DFT results

Calculations on AlB3N2Sb2 (R3m) with PBEsol yield an E$_{form}$ of 0.21 eV atom⁻¹. Calculations on HfSnO4 (P2/c) with PBEsol yield an E$_{form}$ of -2.70 eV atom⁻¹. With r2SCAN, we obtain for trigonal ScGe$_2$GaSe$_5$ (P3m1) (remark: doubtful: it includes the strain energy of another functional's geometry) an E$_{form}$ of -0.72 eV atom⁻¹. Calculations on tetragonal ZrVN$_2$ (P4/mmm) with PBEsol yield an E$_{form}$ of -1.44 eV atom⁻¹.